Q: What does HSE06//r2SCAN+rVV10 give for the reaction O(surface) + 2 HBr(g) → 2 Br(surface) + H2O(g) on originally adsorbate-free amorphous Al2O3 following oxygen-to-bromine exchange (0.9 O removed per nm², 2 Br added per O removed) (surface area of 1.11 nm² per cell) (remark: not checked against measurements; a rebuilt layer, which a real surface needn't reach; one patch of a glass that a learned potential made)?
A: The coverage-averaged reaction energy, 0 → this coverage is -1.88 eV.